compound; symmetry; case; theory; remark; result
diamond-cubic Ge; Fd-3m; Cr on Ge's site, at the measured lattice, charge -1, spin 3/2, about C3v symmetry, nucleus: Cr with 4 Ge at 2.45 to 2.46 Å, part of the defect and with the most spin; DD-PBE0 on HSE06 geometries; "may be spin-contaminated; sensitive to the k-mesh"; Voronoi atomic spin population ρ 3.413 electrons
alpha-quartz SiO2; P3221; Ag on Si's site, charge +1, spin 1, about C1 symmetry, nucleus: O with 1 Si at 1.63 Å and 1 Ag at 1.89 Å, 3.15 Å from the atom with the most spin; DD-PBE0 on HSE06 geometries; "a lower, rearranged state exists; may be spin-contaminated"; "a_iso(¹⁷O) -11.1 MHz; anisotropic part b of the ¹⁷O hyperfine interaction (A∥ = a_iso + 2b) -31.6 MHz; nuclear quadrupole coupling constant of ¹⁷O -9.75 MHz; Voronoi atomic spin population ρ 0.365 electrons"
reaction H2* → 2 H* on Al/Ir-terminated IrAl(110) precovered with 3.9 Al per nm²; -; supercell area of 1.02 nm²; r²SCAN+rVV10//rev-vdW-DF2; "the same calculation in rev-vdW-DF2 missed its lab check on clean surfaces' barriers; the clean surface's value is doubtful; it binds differently on the clean surface"; ΔΔE_TS (covered − clean, each vs. gas phase) 1.13 eV
a-In–Ga–Zn–O with cation ratio In:Ga:Zn = 1:1:2; -; "Ga atom (bonded to 4 O; 3.65 Å from the defect) at an O vacancy holding one H (charge -1; as H on metal; the missing O was bonded to 1 In, 1 Ga and 2 Zn; nearest metals In at 1.6 Å, Ga at 1.6 Å, Zn at 2.5 Å, Ga at 2.9 Å and Zn at 2.9 Å)"; HSE06 on r²SCAN geometries; "such values missed their lab check; a learned potential made the glass; metals trap two of the electrons, and in HSE06 such forms are almost never as stable as charge +1"; NQCC C_Q for Ga-71 -16.9 MHz
wurtzite GaN; P6_3mc, no. 186; Ce_Ga, q = +1; HSE06; -; "nearest-neighbor Ce–N distance (3 N atoms) 2.15 Å; Ce–N stretching force constant for the 3 nearest N neighbors 9.9 eV/Å²; d(Ce–N) for the 4th nearest N atom 2.20 Å; Ce–N stretching force constant for the 4th nearest N atom 8.1 eV/Å²"
initially bare α-Al2O3(0001), after replacing 2.9 O per nm² by S; -; 1.37 nm² supercell; r²SCAN+rVV10; a rebuilt layer, which a real surface needn't reach; "mean Bader charge of added S bonded to 2 Al -1.55 e; mean length of the S-Al bonds formed by added S with Al coordination number 2 2.198 Å"
wurtzite AlN; P6_3mc, no. 186; nearest-neighbor Ti_Al–Hf_Al pair, charge +1, spin 1/2, about Cs symmetry, nucleus: Al with 4 N at 1.87 to 1.91 Å, 2.96 Å from the atom with the most spin, mean of 2 alike; PBEsol on HSE06 geometries; -; "²⁷Al C_Q 3.78 MHz; Voronoi atomic spin population ρ 0.004 electrons"
BN; F-43m; Co on B's site, charge 0, spin 1, about Cs symmetry, nucleus: B with 4 N at 1.55 to 1.58 Å, 2.58 Å from the atom with the most spin, mean of 2 alike; DD-PBE0 on HSE06 geometries; -; "a_iso(¹¹B) 0.62 MHz; ¹¹B anisotropic hyperfine constant b (A∥ = a + 2b) 1.28 MHz; ¹¹B quadrupolar coupling constant C_Q -0.21 MHz; Voronoi atomic spin population ρ 0.002 electrons"